First-principles data

With r2SCAN+rVV10, we obtain for C15H12BF4N3O (P-1) an average volume per atom of 9.1 A^3/atom.
With r2SCAN meta-GGA, we obtain for Fe4MoHf5 (No. 123) an average volume per atom of 16.1 A^3/atom.
Calculations on MgAg2Zn2 (P4/mbm) with r2SCAN meta-GGA yield an average volume per atom of 16.9 A^3/atom.
Calculations on Au4PtLa (No. 160) with r2SCAN meta-GGA yield an average volume per atom of 19.9 A^3/atom.
With r2SCAN meta-GGA, we obtain for Sn3Nb2Ta4C3 (No. 15) an average volume per atom of 15.8 A^3/atom.
Calculations on Zn2FeSc3 (No. 123) with r2SCAN meta-GGA yield an average volume per atom of 17.9 A^3/atom.
Calculations on GaPtIrMn (No. 119) with r2SCAN meta-GGA yield an average volume per atom of 14.2 A^3/atom.
With r2SCAN meta-GGA, we obtain for InY3B (No. 221) an average volume per atom of 25.7 A^3/atom.
Calculations on SnZn2Pt9 (No. 123) with r2SCAN meta-GGA yield an average volume per atom of 15.3 A^3/atom.
With r2SCAN meta-GGA, we obtain for Tb11Pd4In9 (Cmmm) an average volume per atom of 24.6 A^3/atom.
Calculations on Zn16AuSc2 (No. 160) with r2SCAN meta-GGA yield an average volume per atom of 15.1 A^3/atom.
With r2SCAN meta-GGA, we obtain for SnZnLa2S5 (No. 36) an average volume per atom of 23.2 A^3/atom.
Calculations on double perovskite Ba2YSbO6 (Fm-3m) with r2SCAN meta-GGA yield an average volume per atom of 15.0 A^3/atom.
With r2SCAN+rVV10, we obtain for OsHCl6 (P-1) an average volume per atom of 22.2 A^3/atom.
Calculations on Pt2Cm2O7 (No. 227) with r2SCAN meta-GGA yield an average volume per atom of 12.7 A^3/atom.
Calculations on HgRaBr4 (No. 141) with r2SCAN+rVV10 yield an average volume per atom of 42.2 A^3/atom.
With r2SCAN meta-GGA, we obtain for CuAu2Sn4 (C2/m) an average volume per atom of 22.5 A^3/atom.
With r2SCAN meta-GGA, we obtain for Co2Zr7Se2 (No. 44) an average volume per atom of 19.6 A^3/atom.
Calculations on RbCs2OF (No. 63) with r2SCAN+rVV10 yield an average volume per atom of 27.3 A^3/atom.
Calculations on CuHf3N (No. 63) with r2SCAN meta-GGA yield an average volume per atom of 15.8 A^3/atom.
With r2SCAN+rVV10, we obtain for La4Ag5Sb7 (I-42m) an average volume per atom of 26.1 A^3/atom.
With r2SCAN meta-GGA, we obtain for Ir3Rh2W3 (No. 71) an average volume per atom of 14.6 A^3/atom.
Calculations on CoWSi (No. 62) with r2SCAN meta-GGA yield an average volume per atom of 12.4 A^3/atom.
With r2SCAN meta-GGA, we obtain for Sc2HfNbO (P4/mmm) an average volume per atom of 17.3 A^3/atom.
Calculations on AgCa2 (No. 62) with r2SCAN meta-GGA yield an average volume per atom of 33.2 A^3/atom.
Calculations on Fe11VSi4 (No. 166) with r2SCAN meta-GGA yield an average volume per atom of 11.1 A^3/atom.
With r2SCAN meta-GGA, we obtain for Sc2TiCo3 (Cmmm) an average volume per atom of 14.7 A^3/atom.
Calculations on AgK2Cl4 (No. 123) with r2SCAN+rVV10 yield an average volume per atom of 29.0 A^3/atom.
Calculations on TiCr2Li3S6 (No. 12) with r2SCAN meta-GGA yield an average volume per atom of 16.0 A^3/atom.
Calculations on Sr2Pt6BAs (I4mm) with r2SCAN meta-GGA yield an average volume per atom of 18.2 A^3/atom.
Calculations on HfCu2Na2Se4 (No. 12) with r2SCAN meta-GGA yield an average volume per atom of 20.8 A^3/atom.
Calculations on BiNi9Mn2 (No. 123) with r2SCAN meta-GGA yield an average volume per atom of 12.0 A^3/atom.